DFT results

r²SCAN gives O vacancy with added N near the amorphous SiO2/amorphous InGaZnO4 interface (model 2) (1.3 Å into the amorphous InGaZnO4 from interface 2) (remark: one site in one model; shallow levels aren't counted; the passivant doesn't stay bonded at the defect; includes a wider rearrangement of the stack) a stable charge state at the a-InGaZnO4 VBM of 4 e and a stable charge q with the Fermi energy at the amorphous InGaZnO4 conduction-band edge of -1 e.